Calculated properties

Within LAK, Hf₃TaTi₂N₆ (space group C2/m, monoclinic) (remark: doubtful: it includes the strain energy of another functional's geometry) is found to have an enthalpy of formation of -1.65 eV/atom. Hg₃Cd₃STe₅ (space group Pmmm, orthorhombic) was studied in DFT-r2SCAN, where its calculated bandgap equals 0.00 eV.